Simulation summary

PBEsol+DMFT gives CaFe2C2 in No. 139 (at 2 GPa) a largest long-lived d-shell local moment in the paramagnetic state of 0.177 μB, a largest unscreened (instantaneous) d-shell local moment of 1.681 μB and a m*/m_band of 1.271.